Computed values

an As dangling bond (backed by two Ga) near the interface of Al2O3 on As-terminated GaAs(001), 0.7 Å into the GaAs from interface 1, the upper As-terminated (001) face of GaAs against Al2O3, total charge 0, reaction: As-H + H′2 → As-H′ + HH′ | HISS (remark: one path at one site in one model; an end point may not be fully relaxed; the path dips below its start; not checked against measurements) | reaction energy (negative = exothermic): -0.05 eV
a regular Hf-O bond near the interface of HfO2 on GaAs(110), 1.8 Å into the amorphous HfO2 from interface 1, the upper (110) face of GaAs against HfO2, total charge 0, reaction: Hf-O + H2 → Hf-H + H-O | RPBE (remark: one path at one site in one model; the reactants have a lower arrangement; the products have a lower arrangement; not checked against measurements) | reaction energy (negative = exothermic): 0.77 eV
a regular Si-O bond near the interface of amorphous Y2O3 on amorphous SiO2, 0.7 Å into the amorphous SiO2 from interface 1, total charge 0, reaction: among the atoms of Si-O + a free H atom, a step that breaks Y-O, Y-O and Si-O and forms Y-O, Y-O, Y-O and O-H | RPBE (remark: one path at one site in one model; an end point may not be fully relaxed; may include a change elsewhere in the stack; not checked against measurements) | reaction energy (negative = exothermic): -0.62 eV
a Si dangling bond (backed by two Si and one Ge) near the interface of SiO2 on Si0.75Ge0.25(110) strained to Si, 0.8 Å into the Si0.75Ge0.25 from interface 2, total charge 0, reaction: Si-H → bare Si + H in a nearby bond | HISS (remark: one path at one site in one model; the products have a lower arrangement; the same calculation in HSE06 missed its lab check) | reaction energy (negative = exothermic): 2.25 eV
an O vacancy near the interface of monoclinic HfO2(001) on amorphous SiO2, 0.8 Å into the monoclinic HfO2 from interface 2, total charge 0, reaction: among the atoms of the O vacancy + H2, a step that forms Hf-H | r²SCAN (remark: one path at one site in one model; the start was held apart, and is no minimum; not checked against measurements) | reaction energy (negative = exothermic): -1.68 eV